| crystal | space group | case | theory | remark | E_surf [J/m2] |
|---|---|---|---|---|---|
| alpha″-Fe8N(101) slab | - | 16.5 Å film | PBEsol | - | 2.8 |
| CdHg2Zn2Te5 | C2 | (100) surface, 5.0 Å film | PET-OMAD-S (machine-learned potential) | - | 0.3 |
| hexagonal SnTi6Sb2(10-10) slab | P-62m | 18.6 Å film | HSE06 | doubtful: it includes the strain energy of another functional's geometry | 1.7 |
| rhombohedral Co5Te6(10-11) slab | R-3 | 10.8 Å film | SG4 | doubtful: it includes the strain energy of another functional's geometry | 0.8 |
| monoclinic RuTiZr2N4(010) slab | P21/m | 4.8 Å film | PBEsol | - | 2.6 |
| tetragonal In5NiCo4(110) slab | P4/mmm | 8.7 Å film | HSE12 | doubtful: it includes the strain energy of another functional's geometry | 0.3 |
| monoclinic CuBSSe(010) slab | Cc | 3.6 Å film | PBEsol | - | 0.3 |
| monoclinic RhTiCoSe4(010) slab | Cm | 5.2 Å film | r2SCAN | - | 0.7 |
| In4GaTe4Se | Imm2 | (100) surface, 4.3 Å film | HSE06 | doubtful: it includes the strain energy of another functional's geometry | 0.2 |
| orthorhombic Ni4Ru(001) slab | Immm | 12.4 Å film | r2SCAN | - | 2.4 |
| LiTlZnSe2 | C2/m | (010) surface, 6.2 Å film | PET-MAD-S 1.6 (machine-learned potential) | - | 0.4 |
| tetragonal CaRbCsCl4(100) slab | I4mm | 8.0 Å film | GAM | doubtful: it includes the strain energy of another functional's geometry | 0.2 |
| orthorhombic IrGe4(001) slab | Ccce | 5.7 Å film | PET-MAD-S 1.6 (machine-learned potential) | - | 1.1 |
| orthorhombic ordered Hg0.4Zn0.6S(010) slab | Imm2 | 9.9 Å film | GAM | doubtful: it includes the strain energy of another functional's geometry | 0.2 |
| tetragonal Ga5Co4Rh(110) slab | P4/mmm | 4.1 Å film | LDA | doubtful: it includes the strain energy of another functional's geometry | 2.1 |
| MgZnS2 | P3m1 | (11-20) surface, 3.9 Å film | r2SCAN | - | 0.5 |